First-principles data

Formula & System & Method & Remark & Result \\
\hline
clean Ru(0001) & Ni atom (in C3NiO3; bonded to 3 C, and to 3 Ru of the surface) of the adsorbed product of the step Ni(CO)4 → Ni(CO)3* + CO*, surface coverage 0.99 nm⁻² & r2SCAN ΔSCF on r2SCAN+rVV10 geometries & its lab check passed, but had no case like this; its calibration, in a metal, may not carry over; the product may have lower forms; less sure for a transition metal in a compound & nickel 2p3/2 electron binding energy below the Fermi level after calibration against a single experimental peak 852.64 eV \\
bare NiAl(110) & surface Ni atom (bonded to 6 Al and 4 Ni, and to O of the adsorbate; 0.2 Å below the adsorbate-free surface's top heavy atom; one of 2 alike) beside reacted H2O2 (split into 2 × OH (on Al and Ni)), coverage 1.08 per nm² & r2SCAN ΔSCF on r2SCAN+rVV10 geometries & its lab check passed, but had no case like this; other products may be lower & nickel 2p3/2 electron binding energy below the Fermi level after calibration against a single experimental peak 852.34 eV; Ni 2p3/2 core-level shift with respect to the substrate line -0.54 eV; initial-state part of BE(Ni 2p3/2) − BE(substrate Ni 2p3/2) -0.31 eV; core-hole screening contribution to the Ni 2p3/2 BE shift relative to the substrate signal -0.23 eV \\
clean (010) face of orthorhombic NiSi (Pnma, shortest axis b) & surface Ni atom (bonded to 5 Si, and to C of the adsorbate; 0.2 Å above the adsorbate-free surface's top heavy atom) beside reacted Mo(CO)6 (split into C5MoO5 (on Ni and Si) and CO (on Ni)), surface coverage 0.89 nm⁻² & r2SCAN ΔSCF on r2SCAN+rVV10 geometries & its lab check passed, but had no case like this; the thin slab distorts; the surface is metastable, as it has a lower form; its calibration, in a metal, may not carry over; other products may be lower & nickel 2p3/2 electron binding energy below the Fermi level after calibration against a single experimental peak 853.48 eV \\
gaseous bis(1-dimethylamino-2-methyl-2-propoxo)nickel (Ni(dmamp)2) & Ni atom (bonded to 2 O and 2 N), molecule in isolation & PBEsol ΔSCF on r2SCAN+rVV10 geometries & its lab check passed, but lacked some of these elements; its calibration, in a metal, may not carry over; functionals disagree widely; less sure for a transition metal in a compound & Ni 2p3/2 binding energy (referenced to the vacuum level, calibrated to one measured line) 858.65 eV \\